{"compound": "Ru2CaBa3O9", "space_group": "P63/mmc, no. 194", "system": "neutral O-site vacancy", "method": "r²SCAN", "formation energy of a vacancy of the most electronegative species [eV]": 3.54, "change in net magnetic moment per vacancy [Bohr magnetons]": 0.00}
{"compound": "Ga2Si2O7", "space_group": "P21/c, no. 14", "system": "neutral O-site vacancy", "method": "r²SCAN", "formation energy of a vacancy of the most electronegative species [eV]": 4.98, "change in net magnetic moment per vacancy [Bohr magnetons]": 0.00}